Computed values

| formula | space group | functional | formation enthalpy [eV per atom] |
|---|---|---|---|
| PdY3 | Pnma | r2SCAN | -0.48 |
| Al5Ru6Mo | Immm | r2SCAN | -0.66 |
| PtLa4Se3 | Cmmm | r2SCAN+rVV10 | -1.99 |
| Rh3Mg | Imm2 | revTPSS | -0.20 |